non-crystalline In-Ga oxide of metal composition In:Ga = 2:1, O atom (bonded to 2 In and 1 Ga at 1.91 to 2.12 Å), quenched structure 5, no defects
functional: r2SCAN with semicore states
remark: such values missed their lab check; a learned potential made the glass
¹⁷O quadrupole coupling C_Q (eQV_zz/h): 3.01 MHz

non-crystalline Ga-Zn oxide of metal composition Ga:Zn = 1:2, O atom (bonded to 1 Ga and 3 Zn; to 1 Ga and 2 Zn without the defect; 2.46 Å from the defect) at interstitial H (charge -1; as H on metal; nearest metals Zn at 1.7 Å, Ga at 1.8 Å, Ga at 2.7 Å, Zn at 2.8 Å and Zn at 3.0 Å)
functional: DFT-r2SCAN
remark: such values missed their lab check; a learned potential made the glass; usually not the lowest form at this charge; includes a lasting rearrangement of the glass
¹⁷O quadrupole coupling C_Q (eQV_zz/h): 2.88 MHz
η$_{Q}$: 0.23

a-InGaZnO (In:Ga:Zn = 2:3:1), O atom (bonded to 3 In and 1 Zn; 3.90 Å from the defect) at interstitial H (charge -1; as H on metal; nearest metals In at 1.9 Å, In at 2.0 Å, Ga at 2.7 Å, In at 3.1 Å and Zn at 3.2 Å)
functional: HSE06 on r2SCAN geometries
remark: such values missed their lab check; a learned potential made the glass; usually not the lowest form at this charge; includes a lasting rearrangement of the glass
¹⁷O quadrupole coupling C_Q (eQV_zz/h): -2.50 MHz

a-InGaZnO (In:Ga:Zn = 3:1:2), O atom (bonded to 1 In, 1 Ga and 1 Zn; 2.90 Å from the defect) at an O vacancy with one H 4.4 Å away (charge -1; as H on metal; the missing O was bonded to 3 In; the metals nearest to the vacant site are In at 1.5 Å, In at 2.2 Å, Ga at 2.5 Å, In at 2.7 Å and In at 3.5 Å)
functional: HSE06 on r2SCAN geometries
remark: such values missed their lab check; a learned potential made the glass; it may ionize in a larger cell; metals trap two of the electrons, and in HSE06 such forms are almost never as stable as charge +1; includes a lasting rearrangement of the glass
¹⁷O quadrupole coupling C_Q (eQV_zz/h): 3.89 MHz

non-crystalline Ga-Zn oxide of metal composition Ga:Zn = 1:1, O atom (bonded to 2 Ga and 1 Zn; 2.93 Å from the defect) at an O vacancy (charge 0; the missing O was bonded to 2 Ga and 1 Zn; nearest metals Ga at 1.5 Å, Ga at 1.7 Å, Zn at 2.5 Å, Ga at 3.5 Å and Ga at 3.8 Å)
functional: LAK on r2SCAN geometries
remark: such values missed their lab check; a learned potential made the glass
¹⁷O quadrupole coupling C_Q (eQV_zz/h): 4.45 MHz

non-crystalline In-Ga oxide of metal composition In:Ga = 1:5, O atom (bonded to 4 Ga; 3.94 Å from the defect) at an O vacancy holding two H (charge +2; as one H on metal and a hydroxyl; the missing O was bonded to 3 Ga; nearest metals Ga at 1.8 Å, Ga at 2.1 Å, Ga at 2.1 Å, Ga at 3.1 Å and Ga at 3.6 Å)
functional: HSE06 on r2SCAN geometries
remark: such values missed their lab check; a learned potential made the glass
¹⁷O quadrupole coupling C_Q (eQV_zz/h): -3.23 MHz

a-InGaZnO (In:Ga:Zn = 3:1:1), O atom (bonded to 3 In and 1 Ga; 3.91 Å from the defect) at an O vacancy holding one H (charge +1; as H on metal; the missing O was bonded to 4 In; nearest metals In at 2.1 Å, In at 2.2 Å, In at 2.6 Å, In at 2.6 Å and In at 3.7 Å)
functional: HSE06 on r2SCAN geometries
remark: such values missed their lab check; a learned potential made the glass
¹⁷O quadrupole coupling C_Q (eQV_zz/h): 2.10 MHz

a-InGaZnO (In:Ga:Zn = 1:3:6), O atom (bonded to 2 Ga and 2 Zn; 2.83 Å from the defect) at an O vacancy (charge +2; the missing O was bonded to 1 Ga and 2 Zn; nearest metals Zn at 2.3 Å, Zn at 2.4 Å, Zn at 2.9 Å, Ga at 3.0 Å and Ga at 3.1 Å)
functional: LAK on r2SCAN geometries
remark: such values missed their lab check; a learned potential made the glass; includes a lasting rearrangement of the glass; the sign means little, as η is near 1
¹⁷O quadrupole coupling C_Q (eQV_zz/h): 4.45 MHz

non-crystalline Ga-Zn oxide of metal composition Ga:Zn = 5:1, O atom (bonded to 3 Ga; 2.95 Å from the defect) at interstitial H (charge -1; as H on metal; nearest metals Ga at 1.5 Å, Zn at 2.2 Å, Ga at 2.7 Å, Ga at 3.0 Å and Ga at 3.3 Å)
functional: LAK on r2SCAN geometries
remark: such values missed their lab check; a learned potential made the glass; usually not the lowest form at this charge; includes a lasting rearrangement of the glass
¹⁷O quadrupole coupling C_Q (eQV_zz/h): 4.24 MHz

non-crystalline In-Ga oxide of metal composition In:Ga = 1:1, O atom (bonded to 2 In and 1 Ga; 3.18 Å from the defect) at an O vacancy (charge +2; the missing O was bonded to 1 In and 2 Ga; nearest metals Ga at 1.8 Å, Ga at 2.3 Å, In at 2.5 Å, In at 3.1 Å and In at 3.4 Å)
functional: LAK on r2SCAN geometries
remark: such values missed their lab check; a learned potential made the glass; the sign means little, as η is near 1
¹⁷O quadrupole coupling C_Q (eQV_zz/h): -4.18 MHz

amorphous In-Ga-Zn oxide (In:Ga:Zn = 2:1:2), O atom (bonded to 3 In and 1 Zn at 2.02 to 2.18 Å), defect-free, quenched sample 7
functional: LAK on r2SCAN geometries
remark: such values missed their lab check; a learned potential made the glass
¹⁷O quadrupole coupling C_Q (eQV_zz/h): 1.62 MHz

a-InGaZnO (In:Ga:Zn = 1:4:1), O atom (bonded to 3 Ga; 3.73 Å from the defect) at an O vacancy holding one H (charge -1; as H on metal; the missing O was bonded to 1 In, 1 Ga and 1 Zn; nearest metals Zn at 2.2 Å, Ga at 2.2 Å, In at 2.5 Å, Ga at 2.8 Å and Zn at 3.1 Å)
functional: LAK on r2SCAN geometries
remark: such values missed their lab check; a learned potential made the glass; it may ionize in a larger cell; metals trap two of the electrons, and in HSE06 such forms are almost never as stable as charge +1
¹⁷O quadrupole coupling C_Q (eQV_zz/h): 4.05 MHz